Simulation summary

[r²SCAN] trigonal ordered Zr0.75Ti0.25As [P3m1]: lattice parameter a = 3.787 Å, c-axis lattice parameter = 12.68 Å
[r²SCAN] (1 0 0) orthorhombic ordered Cd0.2Hg0.8S0.4Se0.6 surface [Imm2], d_slab = 4.3 Å: conduction band minimum below the vacuum level = 4.26 eV
[PBEsol0] CdGeN2 [Pna21]: calculated VBM–CBM gap = 2.94 eV
[vdW-DF-C09] (10-10) alpha-lithium iodate surface, d_slab = 9.4 Å (remark: doubtful: it includes the strain energy of another functional's geometry): surface energy = 0.90 J m⁻²
[r²SCAN] (1 0 0) orthorhombic K2PdS2 surface [Immm], d_slab = 5.4 Å: mean NN distance = 2.624 Å, film thickness (nucleus to nucleus) = 4.156 Å, smallest interatomic separation = 2.226 Å
[GGA-PBEsol] triclinic Co4Pt6Ni2Cu3Au [P1]: average volume per atom = 13.0 Å3/atom
[GGA-PBEsol] rhombohedral CaGa2P2O7 [R32]: average volume per atom = 14.7 Å3/atom
[HSE06] (11-20) trigonal ordered In0.5Ga0.5As0.25Sb0.75 surface [P3m1], d_slab = 4.4 Å (remark: doubtful: it includes the strain energy of another functional's geometry): surface energy = 0.30 J m⁻²
[r²SCAN] (11-20) trigonal Co3AgCu2 surface [P3m1], d_slab = 3.8 Å (remark: doubtful): spin polarisation near the Fermi level = -41.07 %
[GAM] hexagonal TiNbCAs [P63mc], neutral As interstitial, vs. pure elements, 32 atoms/cell (remark: doubtful: it includes the strain energy of another functional's geometry): formation energy E_f = 4.64 eV
[GGA-PBEsol] tetragonal TiCu8 [I4/mmm], Mn dopant on a Cu site (next to 10 Cu and 2 Ti), substitution level 1/24: substitution energy = 0.20 eV
[HSE06] orthorhombic NaAlP2S6 [Fdd2], neutral Al on the Na site, supercell size: 40 atoms (remark: doubtful): calculated maximum bandgap in the neighbourhood of the Fermi energy = 1.783 eV